| Formula | Case | Functional | Greatest force pulling the SiCl back [eV/Å] | Rise of the SiCl at the greatest force [Å] | Angle of its flight from the normal (as the SiCl comes clear) [degrees] | Kinetic energy of its lateral motion (as the SiCl comes clear) [eV] | Kinetic energy of its rotation and vibration (as the SiCl comes clear) [eV] | Kinetic energy of the slab (as the SiCl comes clear) [eV] |
|---|---|---|---|---|---|---|---|---|
| H-terminated Si(111) (initially one H per surface Si) with 2.6 H atoms per nm² replaced by Cl | recoil ejection of SiCl from the surface, kick along the outward normal to the group SiCl as a whole, which has 3 Si-Si bonds to the surface and whose Si lies 2.08 Å below the highest atom, 1.15 nm² cell at 0 K, one trajectory after a recoil of 9.603 eV | r²SCAN molecular dynamics | 4.88 | 1.18 | 1 | 0.00 | 0.24 | 1.32 |